First-principles data

With HSE06 on r2SCAN geometries, we obtain for an O atom (bonded to 2 Ga and 1 Zn; 3.11 Å from the defect) at an O vacancy holding one H (charge +1; as H on metal; the missing O was bonded to 2 In and 2 Zn; nearest metals Zn at 1.8 Å, Zn at 1.8 Å, In at 2.6 Å, In at 2.7 Å and Ga at 2.8 Å) in a-InGaZnO4 obtained at a quenching rate of 270 K ps⁻¹ (remark: such values missed their lab check; a learned potential made the glass) a ¹⁷O C_Q of 4.61 MHz.

Calculations on Cu at the Hf position in monoclinic HfO2 (P21/c, No. 14) (in its lowest form at each charge) with HSE06 (remark: not checked against measurements) yield a trace of the relaxation volume tensor for q = -2, E_F at the VBM of 2.9 Å^3 and a relaxation volume in charge state -2 with the Fermi level at the conduction band minimum of 2.8 Å^3.

With PBE0-D3(BJ)//ωB97X-D3(BJ), we obtain for the gas-phase dissociative electron attachment e⁻ + InMe2(PH3) → InMe(PH3)⁻ + CH3 (remark: not checked against measurements) a thermodynamic threshold energy at 0 K of 1.06 eV.

With PW6B95-D3(BJ)//ωB97X-D3(BJ), we obtain for the gas-phase protolysis MoH2Cp2 + HCOOH → MoH2(HCOO)Cp + CpH (remark: the same calculation in ωB97M-V missed its lab check on activation energies) an activation enthalpy ΔH‡ at 298 K for the triplet pathway from isolated reactants of 207.8 kJ mol⁻¹.